Computed values

At the HSE06 on r2SCAN geometries level, an O atom (bonded to 2 In and 1 Ga; 2.43 Å from the defect) at interstitial H (charge -1; as a hydroxyl; nearest metals Ga at 2.5 Å, In at 2.6 Å, Zn at 2.8 Å, Zn at 2.9 Å and In at 3.1 Å) in amorphous InGaZnO4 (remark: such values missed their lab check; a learned potential made the glass; it may ionize in a larger cell; metals trap two of the electrons, and in HSE06 such forms are almost never as stable as charge +1) shows a ¹⁷O quadrupolar coupling constant C_Q of 3.49 MHz.